Simulation summary

According to r2SCAN, solute Sc atoms in HfN (Fm-3m) (chemical-potential range limited by precipitation of the pure elements or by vacancies forming spontaneously, without other compounds as competing phases) (remark: this method missed its lab check) has an equilibrium activation energy of diffusion by Hf vacancies, from its most stable site (Hf-rich) of 5.60 eV and an equilibrium activation energy of diffusion by Hf vacancies, from its most stable site (N-rich) of 4.71 eV.
At the PBEsol on r2SCAN geometries level, solute Co atoms in HfC (Fm-3m) (chemical-potential range limited by precipitation of the pure elements or by vacancies forming spontaneously, without other compounds as competing phases) (remark: the same calculation in r2SCAN missed its lab check; this route is in doubt) shows an equilibrium activation energy of diffusion by Hf vacancies, from its most stable site (Hf-rich) of 11.64 eV, an equilibrium activation energy of diffusion by C vacancies, from its most stable site (Hf-rich) of 1.99 eV, an equilibrium activation energy of diffusion by Hf vacancies, from its most stable site (C-rich) of 9.27 eV and an equilibrium activation energy of diffusion by C vacancies, from its most stable site (C-rich) of 4.49 eV.